Computed values

Co4(TeO6)(TeO3)2 [P-1] by r2SCAN+U+rVV10 => ΔH_f -1.14 eV atom⁻¹
MgZn3O4 [No. 8] by r2SCAN meta-GGA => ΔH_f -1.95 eV atom⁻¹
Tb2Co7B3 [No. 191] by r2SCAN meta-GGA => ΔH_f -0.33 eV atom⁻¹
BeHfO3 [No. 62] by r2SCAN meta-GGA => ΔH_f -3.21 eV atom⁻¹
LiPr2SbO6 [No. 14] by r2SCAN meta-GGA => ΔH_f -2.80 eV atom⁻¹
Ba4CaGe2 [No. 15] by DFT (PBEsol) => ΔH_f -0.45 eV atom⁻¹
InSn2Bi [No. 59] by r2SCAN+rVV10 => ΔH_f 0.05 eV atom⁻¹
Ir2Si [No. 10] by r2SCAN meta-GGA => ΔH_f -0.37 eV atom⁻¹